First-principles data

[MACE-MPA-0 (machine-learned potential)] monoclinic Si4Ti2W3 (space group C2/m, monoclinic): lowest optical phonon at the zone centre (negative if imaginary) = 74.43 cm⁻¹